Calculated properties

YAgMgF6 (P42nm) / r2SCAN + SOC / valence spin splitting: 0.00 meV / conduction spin splitting: 0.00 meV
P2RaSr2 (P-3m1) / r2SCAN + SOC / valence spin splitting: 0.00 meV / valence spin splitting coefficient α: 0.00 eV Å / conduction spin splitting: 0.00 meV / conduction spin splitting coefficient α: 0.00 eV Å
C2H12N2O16S3U2 (P1) / r2SCAN + SOC / valence spin splitting: 18 meV / valence spin splitting coefficient α: 0.11 eV Å / conduction spin splitting: 2 meV
B4Ba5O14Te (P4/mnc) / r2SCAN + SOC / valence spin splitting: 0.00 meV / valence spin splitting coefficient α: 0.00 eV Å / conduction spin splitting: 0.00 meV / conduction spin splitting coefficient α: 0.00 eV Å
GaGeF5 (Immm) / r2SCAN + SOC / valence spin splitting: 0.00 meV / valence spin splitting coefficient α: 0.00 eV Å / conduction spin splitting: 0.00 meV / conduction spin splitting coefficient α: 0.00 eV Å
K2Na2P4O12·2H2O (P-1) / r2SCAN + SOC / valence spin splitting: 0.00 meV / valence spin splitting coefficient α: 0.00 eV Å / conduction spin splitting: 0.00 meV / conduction spin splitting coefficient α: 0.00 eV Å
C16H24N6O22 (P-1) / r2SCAN + SOC / valence spin splitting: 0.00 meV / valence spin splitting coefficient α: 0.00 eV Å / conduction spin splitting: 0.00 meV / conduction spin splitting coefficient α: 0.00 eV Å
Cl2I2Ta (Immm) / r2SCAN + SOC / valence spin splitting: 0.00 meV / valence spin splitting coefficient α: 0.00 eV Å / conduction spin splitting: 0.00 meV / conduction spin splitting coefficient α: 0.00 eV Å
CdCs2O4Zn2 (C2/m) / r2SCAN + SOC / valence spin splitting: 0.00 meV / valence spin splitting coefficient α: 0.00 eV Å / conduction spin splitting: 0.00 meV / conduction spin splitting coefficient α: 0.00 eV Å
C18H13BrSe (P-1) / r2SCAN + SOC / valence spin splitting: 0.00 meV / valence spin splitting coefficient α: 0.00 eV Å / conduction spin splitting: 0.00 meV / conduction spin splitting coefficient α: 0.00 eV Å
B2Cl8CsRb (P-3) / r2SCAN + SOC / valence spin splitting: 0.00 meV / valence spin splitting coefficient α: 0.00 eV Å / conduction spin splitting: 0.00 meV / conduction spin splitting coefficient α: 0.00 eV Å
BrFOPb2 (Cmme) / r2SCAN + SOC / valence spin splitting: 0.00 meV / valence spin splitting coefficient α: 0.00 eV Å / conduction spin splitting: 0.00 meV / conduction spin splitting coefficient α: 0.00 eV Å
C14H13AgN2O10 (P-1) / r2SCAN + SOC / valence spin splitting: 0.00 meV / valence spin splitting coefficient α: 0.00 eV Å / conduction spin splitting: 0.00 meV / conduction spin splitting coefficient α: 0.00 eV Å
PaBrCl4 (Pnnm) / r2SCAN + SOC / valence spin splitting: 0.00 meV / valence spin splitting coefficient α: 0.00 eV Å / conduction spin splitting: 0.00 meV / conduction spin splitting coefficient α: 0.00 eV Å
AlCOY (R-3m) / r2SCAN + SOC / valence spin splitting: 0.00 meV / valence spin splitting coefficient α: 0.00 eV Å / conduction spin splitting: 0.00 meV / conduction spin splitting coefficient α: 0.00 eV Å
O4Se3Y4 (Amm2) / r2SCAN + SOC / valence spin splitting: 0.00 meV / conduction spin splitting: 0.00 meV / conduction spin splitting coefficient α: 0.07 eV Å
Br4RaSr (R-3m) / r2SCAN + SOC / valence spin splitting: 0.00 meV / valence spin splitting coefficient α: 0.00 eV Å / conduction spin splitting: 0.00 meV / conduction spin splitting coefficient α: 0.00 eV Å
C16H10HgN4S4 (C2) / r2SCAN + SOC / valence spin splitting: 5 meV / conduction spin splitting: 1 meV / conduction spin splitting coefficient α: 0.13 eV Å
AlSc3Se6 (Cmc2_1) / r2SCAN + SOC / valence spin splitting: 0.00 meV / valence spin splitting coefficient α: 0.08 eV Å / conduction spin splitting: 0.00 meV
C9H13N5O3 (P-1) / r2SCAN + SOC / valence spin splitting: 0.00 meV / valence spin splitting coefficient α: 0.00 eV Å / conduction spin splitting: 0.00 meV / conduction spin splitting coefficient α: 0.00 eV Å
Al2Se5 (I4/m) / r2SCAN + SOC / valence spin splitting: 0.00 meV / valence spin splitting coefficient α: 0.00 eV Å / conduction spin splitting: 0.00 meV / conduction spin splitting coefficient α: 0.00 eV Å
AgVO3 (silver metavanadate) (Cmcm) / r2SCAN + SOC / valence spin splitting: 0.00 meV / valence spin splitting coefficient α: 0.00 eV Å / conduction spin splitting: 0.00 meV / conduction spin splitting coefficient α: 0.00 eV Å
RbScSnCl6 (P312) / r2SCAN + SOC / valence spin splitting: 21 meV / conduction spin splitting: 22 meV
Na3Li3Sc2F12 (Ia-3d) / r2SCAN + SOC / valence spin splitting: 0.00 meV / valence spin splitting coefficient α: 0.00 eV Å / conduction spin splitting: 0.00 meV / conduction spin splitting coefficient α: 0.00 eV Å
α-AlF3 (R-3c) / r2SCAN + SOC / valence spin splitting: 0.00 meV / valence spin splitting coefficient α: 0.00 eV Å / conduction spin splitting: 0.00 meV / conduction spin splitting coefficient α: 0.00 eV Å
MgSe (magnesium selenide) (R3m) / r2SCAN + SOC / valence spin splitting: 0.00 meV / conduction spin splitting: 0.00 meV
At3Na7O2 (I4/mmm) / r2SCAN + SOC / valence spin splitting: 0.00 meV / valence spin splitting coefficient α: 0.00 eV Å / conduction spin splitting: 0.00 meV / conduction spin splitting coefficient α: 0.00 eV Å
BaH6N3Rb (C2/c) / r2SCAN + SOC / valence spin splitting: 0.00 meV / valence spin splitting coefficient α: 0.00 eV Å / conduction spin splitting: 0.00 meV / conduction spin splitting coefficient α: 0.00 eV Å
CsF7Tl2 (Cmmm) / r2SCAN + SOC / valence spin splitting: 0.00 meV / valence spin splitting coefficient α: 0.00 eV Å / conduction spin splitting: 0.00 meV / conduction spin splitting coefficient α: 0.00 eV Å
CsK3Zn2Sn2 (Pm) / r2SCAN + SOC / valence spin splitting: 8 meV / conduction spin splitting: 3 meV
ZrBrCl2 (Amm2) / r2SCAN + SOC / valence spin splitting: 1 meV / conduction spin splitting: 0.00 meV
BaCr2O8Tl2 (R-3m) / r2SCAN + SOC / valence spin splitting: 0.00 meV / valence spin splitting coefficient α: 0.00 eV Å / conduction spin splitting: 0.00 meV / conduction spin splitting coefficient α: 0.00 eV Å